Simulation summary

Crystal	Case	Method	Remark	Result
a-InGaZnO$_{4}$ cooled at a rate of 270 × 10¹² K/s	O atom (bonded to 1 Ga and 3 Zn; 3.91 Å from the defect) at an O vacancy holding one H (charge +1; as H on metal; the missing O was bonded to 2 In, 1 Ga and 1 Zn; nearest metals In at 2.0 Å, Zn at 2.2 Å, In at 2.8 Å, Ga at 3.3 Å and Ga at 3.5 Å)	r²SCAN	such values missed their lab check; a learned potential made the glass; includes a lasting rearrangement of the glass	¹⁷O quadrupolar coupling constant C_Q -3.63 MHz; electric field gradient asymmetry parameter 0.12
α-cristobalite SiO$_{2}$(101) surface with 4.9 single silanol groups per nm²	C atom (in CH3AlCl; bonded to 3 H and Al) of the adsorbed product of the step O-H* + AlMe2Cl → O-AlMeCl* + CH4, surface coverage 0.61 nm⁻²	r²SCAN ΔSCF on r²SCAN+rVV10 geometries	not checked against measurements; the product may have lower forms	C 1s core-level shift with respect to C bound to 3 H and Al in gaseous dimethylaluminum chloride -0.64 eV; initial-state part of the C 1s shift (relative to C bonded to 3 H and Al in gaseous AlMe2Cl) -0.07 eV; final-state (screening) part of the C 1s shift (relative to C bonded to 3 H and Al in gaseous AlMe2Cl) -0.57 eV